When the reaction Si-H* + NiCp2 → Si-Ni(C5H5)* + CpH (NiCp2 = bis(cyclopentadienyl)nickel) on H/Si(100)-(2×1) at one H per dimer atom (surface cell area 1.18 nm², p = 10 Pa) is calculated with transition-state theory on rev-vdW-DF2//r²SCAN+rVV10 (remark: this method missed its lab check on sticking probabilities; a spin crossing wasn't calculated; its electronic state is in doubt), the E_a(from adsorbed state, 250 °C) in the Arrhenius rate law is 0.72 eV, the base-10 logarithm of the unimolecular rate constant from the adsorbed state in s⁻¹ at 250 °C is 4.4, the log k_b (base 10, backward reaction, s⁻¹) at 250 °C is 7.6 and the log10 of the reactive sticking probability at 250 °C is -8.1.
We ran rev-vdW-DF2//r²SCAN+rVV10 on the reaction Ru(EtCp)2 → C14H17Ru* + H* (by C-H scission, on the surface's metal atoms; Ru(EtCp)2 = bis(ethylcyclopentadienyl)ruthenium) at a full inhibitor layer of benzaldehyde (bound by benzaldehyde → benzaldehyde*; 2.2 per nm²) on bare TiN(100) slab (surface cell area 1.78 nm²) (remark: not checked against measurements; from a constrained structure, not a true saddle; its electronic state is in doubt) and found that its E_TS relative to the separated reactants is 1.01 eV, its activation barrier from the adsorbed state is 1.79 eV and its increase in TS energy caused by the inhibitor, relative to the uninhibited surface, each at its best site is 0.53 eV.
When bis(acetylacetonato)dioxomolybdenum adsorbed on a full inhibitor layer of aniline (bound by aniline + OH* → C6H6N* + H2O; 4.5 per nm²), less one molecule per cell, on non-crystalline Al2O3 with 7.2 surface OH groups per square nanometer (surface cell area 1.11 nm²) is calculated with r²SCAN+rVV10 (remark: crowded by its periodic images; one patch of a glass that a learned potential made; the slab has a lower form), the d(O_mol···H_inh), shortest is 2.34 Å, the z-position of the precursor Mo relative to the top heavy atom of the undisturbed layer is 1.5 Å and the sum of the Bader net atomic charges over the adsorbed molecule is -0.03 e.
When the reaction Rh(acac)3 → Rh(acac)2* + acac* (Rh(acac)3 = tris(acetylacetonato)rhodium) on Ru(0001) (clean surface) (surface cell area 1.57 nm², p = 10 Pa) is calculated with transition-state theory on optB88-vdW//r²SCAN+rVV10 (remark: r2SCAN+rVV10 missed its lab check on sticking probabilities; crowded by its periodic images; from a constrained structure, not a true saddle; the adsorbed molecule has a nearly broken bond; the product can fall back, so it assumes a further step that takes 1 s; with estimated vibrations), the log10 of the site-normalised net rate (s⁻¹) at 150 °C, parallel reactions not considered is 2.5, the log10 of the site-normalised net rate (s⁻¹) at 250 °C, parallel reactions not considered is 2.6, the log10 of the site-normalised net rate (s⁻¹) at 350 °C, parallel reactions not considered is 2.3 and the log10 of the site-normalised net rate (s⁻¹) at 450 °C, parallel reactions not considered is 2.1.
When the reaction Hf(OiPr)4 → Hf(OiPr)3* + OiPr* (Hf(OiPr)4 = tetraisopropoxohafnium) at a full inhibitor layer of aniline (bound by aniline → C6H6N* + ½ H2; 2.7 per nm²), less one molecule per cell, on W(110) (clean surface) (surface cell area 1.48 nm²) is calculated with r²SCAN+rVV10 (remark: an unconfirmed saddle), the Bader partial charge on the reacting Hf atom in the transition-state structure is 2.33 e and the Bader partial charge on the reacting O atom in the transition-state structure is -1.19 e.
We ran transition-state theory on optB88-vdW//r²SCAN+rVV10 on tricarbonyl(trimethylenemethane)ruthenium adsorbed on a full inhibitor layer of ethanol (bound by EtOH + OH* → C2H5O* + H2O; 4.5 per nm²), less one molecule per cell, on hydroxylated m-ZrO2(-111) surface (4.5 bridging OH/nm²) (surface cell area 1.33 nm², p = 10 Pa) (remark: not checked against measurements; with estimated vibrations) and found that its log10 of the equilibrium fractional coverage of the molecular (non-dissociated) precursor state at 250 °C, ignoring its reactions is -4.2.
When the reaction O-H* + HfCl4 → O-HfCl3* + HCl at a full inhibitor layer of (dimethylamino)trimethylsilane (bound by SiMe3(NMe2) → SiC3H9* + C2H6N*; 0.7 per nm²) on dried a-SiO2 with strained, exposed Si sites and 1.4 free OH/nm² (surface cell area 1.45 nm², p = 10 Pa) is calculated with transition-state theory on HSE06-D3(BJ)//r²SCAN+rVV10 (remark: not checked against measurements; one patch of a glass that a learned potential made; the slab has a lower form; with estimated vibrations), the E_a(from adsorbed state, 250 °C) in the Arrhenius rate law is 0.60 eV, the base-10 logarithm of the unimolecular rate constant from the adsorbed state in s⁻¹ at 250 °C is 8.0, the log k_b (base 10, backward reaction, s⁻¹) at 250 °C is 9.5 and the log10 of the reactive sticking probability at 250 °C is -0.6.
We ran transition-state theory on rev-vdW-DF2//r²SCAN+rVV10 on MoCl5 adsorbed on a full inhibitor layer of bis(dimethylamino)dimethylsilane (bound by SiMe2(NMe2)2 → SiC4H12N* + C2H6N*; 1.3 per nm²), less one molecule per cell, on clean C54-TiSi2(001) (surface cell area 1.57 nm²) (remark: not checked against measurements; its electronic state is in doubt; the slab has a lower form; with estimated vibrations) and found that its Arrhenius parameter E_a of molecular desorption at 400 °C is 7.22 eV, its log10 of the rate coefficient for molecular desorption in s⁻¹ at 250 °C is -50.2, its log10 of the rate coefficient for molecular desorption in s⁻¹ at 400 °C is -34.7 and its log10 of the rate coefficient for molecular desorption in s⁻¹ at 550 °C is -24.9.
We ran transition-state theory on optB88-vdW//r²SCAN+rVV10 on tricarbonyl(trimethylenemethane)ruthenium adsorbed on a full inhibitor layer of aniline (bound by aniline → C6H6N* + ½ H2; 3.9 per nm²), less one molecule per cell, on molybdenum (110) surface with an ordered (2×1) oxygen adlayer in three-fold hollows at half-monolayer coverage (surface cell area 1.82 nm², p = 10 Pa) (remark: not checked against measurements; with estimated vibrations) and found that its log10 of the equilibrium fractional coverage of the molecular (non-dissociated) precursor state at 250 °C, ignoring its reactions is -7.3.
When the reaction HfCp(OMe)3 → Hf(C5H5)(OMe)2* + OMe* (HfCp(OMe)3 = (cyclopentadienyl)trimethoxohafnium) at a full inhibitor layer of aniline (bound by aniline → C6H6N* + ½ H2; 5.4 per nm²), less one molecule per cell, on Cu(111) (clean surface) (surface cell area 1.48 nm²) is calculated with optB88-vdW//r²SCAN+rVV10 (remark: not checked against measurements; a structure isn't fully relaxed; from a constrained structure, not a true saddle), the E_TS relative to the separated reactants is 1.80 eV, the activation barrier from the adsorbed state is 2.53 eV and the increase in TS energy caused by the inhibitor, relative to the uninhibited surface, each at its best site is 2.16 eV.
We ran transition-state theory on HSE06-D3(BJ)//r²SCAN+rVV10 on the reaction Mo(CO)6 → Mo(CO)5* + CO on a-HfO2 with 6.7 F/nm² (surface cell area 1.19 nm², p = 10 Pa) (remark: r2SCAN+rVV10 missed its lab check on sticking probabilities; includes a rearrangement of the surface; one patch of a glass that a learned potential made; the slab has a lower form) and found that its E_a(from adsorbed state, 250 °C) in the Arrhenius rate law is 1.45 eV and its base-10 logarithm of the unimolecular rate constant from the adsorbed state in s⁻¹ at 250 °C is -1.0.
When the reaction O-H* + Ru(EtCp)(dmpd) → O-Ru(EtCp)* + Hdmpd (Ru(EtCp)(dmpd) = (2,4-dimethylpentadienyl)(ethylcyclopentadienyl)ruthenium) on non-crystalline TiO2 with 4.1 surface OH groups per square nanometer (surface cell area 1.46 nm², p = 10 Pa) is calculated with transition-state theory on rev-vdW-DF2//r²SCAN+rVV10 (remark: this method missed its lab check on sticking probabilities; a lower path may exist; one patch of a glass that a learned potential made), the log10 of the reactive sticking probability at 250 °C is -3.1.
We ran r²SCAN+rVV10 on the reaction MoCl5 → MoCl4(Cl)* + Cl* (in which the surface's Si-Cl bond parts, with what it took from the surface in brackets) on Cl/NH-terminated β-Si3N4(0001) (6.0 Cl nm⁻², 6.0 NH nm⁻²) (surface cell area 1.50 nm²) (remark: not checked against measurements) and found that its ΔE_r for forming the adsorbed products from the non-interacting reactants is -0.35 eV.